Calculated properties

rutile TiO2 in P42/mnm by Buckingham (force field) → energy relative to the Pnma phase -344.0 meV/atom
cubic BiF3, starting from the Fm-3m structure by SevenNet-0+D3(BJ) (machine-learned potential) → energy relative to the Pnma phase 230.2 meV/atom
ilmenite TiFeO3 by SevenNet-l3i5 (machine-learned potential) → energy relative to the Pnma phase -58.60 meV/atom
TiSi in F-43m by LDA → energy relative to the Pnma phase 1560 meV/atom
HgO in P3_221 by LDA (remark: doubtful: it includes the strain energy of another functional's geometry) → energy relative to the Pnma phase 2.86 meV/atom
SnS in P6_3/mmc by LDA (VWN) (remark: doubtful: it includes the strain energy of another functional's geometry) → energy relative to the Pnma phase 111.5 meV/atom
LiFePO4 in Fdd2 by PBE+D2 (remark: doubtful: it includes the strain energy of another functional's geometry) → energy relative to the Pnma phase 48.44 meV/atom
SrSi2-type BaSi2 by PET-OMat-S (machine-learned potential) → energy relative to the Pnma phase 43.65 meV/atom
BaI2 in P-3m1 by PBE+D3 (remark: doubtful: it includes the strain energy of another functional's geometry) → energy relative to the Pnma phase 58.25 meV/atom
SrZrO3 in Imma by PBEsol → energy relative to the Pnma phase 5.17 meV/atom
GeSe in F-43m by SCAN (remark: doubtful: it includes the strain energy of another functional's geometry) → energy relative to the Pnma phase 284.9 meV/atom
SrHfO3 in Cmcm by PBEsol → energy relative to the Pnma phase 5.01 meV/atom
NaMgF3 in Pm-3m by LDA → energy relative to the Pnma phase 69.57 meV/atom
HAlO2 in Pmn2_1 by r²SCAN+D3(BJ) (remark: doubtful: it includes the strain energy of another functional's geometry) → energy relative to the Pnma phase 23.44 meV/atom
BaCO3 in R32 by LDA → energy relative to the Pnma phase 84.38 meV/atom
PtSi in P6_3mc by PET-OMat-S (machine-learned potential) (remark: doubtful: it relaxed to a cell whose proportions differ from the given one's by over 8%) → energy relative to the Pnma phase 267.7 meV/atom
CaH2 in P4_2/mnm by r2SCAN (remark: doubtful: it includes the strain energy of another functional's geometry) → energy relative to the Pnma phase 121.9 meV/atom
Al2SiO5 in C2/c by LDA (remark: doubtful: it includes the strain energy of another functional's geometry) → energy relative to the Pnma phase 16.14 meV/atom
B2 NiSi by RPBE (remark: doubtful: it includes the strain energy of another functional's geometry) → energy relative to the Pnma phase 196.2 meV/atom
GeS in F-43m by PBEsol (remark: doubtful: it includes the strain energy of another functional's geometry) → energy relative to the Pnma phase 381.1 meV/atom
PdGe in P6_3/mmc, starting model isostructural with NiAs by PET-OMat-S (machine-learned potential) → energy relative to the Pnma phase 73.83 meV/atom
α-CsPbI3 by PBE (remark: doubtful: it includes the strain energy of another functional's geometry) → energy relative to the Pnma phase 36.81 meV/atom
IrSi in F-43m by PET-OMAD-S (machine-learned potential) → energy relative to the Pnma phase 661.9 meV/atom
CaF2 in P4_2/mnm by r2SCAN → energy relative to the Pnma phase 51.81 meV/atom
rocksalt SnSe in Fm-3m by MACE-MPA-0 (machine-learned potential) (remark: doubtful: it includes the strain energy of another functional's geometry) → energy relative to the Pnma phase 4.48 meV/atom
fluorite-type BaCl2 by PET-MAD-S 1.6+D3(BJ) (machine-learned potential) → energy relative to the Pnma phase 1.84 meV/atom
cubic CsPbBr3 in Pm-3m by r2SCAN (remark: doubtful) → energy relative to the Pnma phase 21.48 meV/atom
cubic SrSnO3 in Pm-3m by SevenNet-l3i5 (machine-learned potential) → energy relative to the Pnma phase 46.83 meV/atom
NiGe in P2_13 by r2SCAN (remark: doubtful: it includes the strain energy of another functional's geometry) → energy relative to the Pnma phase 179.1 meV/atom
CrP in Fm-3m by MACE-MPA-0 (machine-learned potential) → energy relative to the Pnma phase 376.9 meV/atom
HfSi in Cmmm by PET-OMat-S (machine-learned potential) → energy relative to the Pnma phase 358.5 meV/atom
CaCo2O4 in Cmcm by MS2 (remark: doubtful: it includes the strain energy of another functional's geometry) → energy relative to the Pnma phase 119.6 meV/atom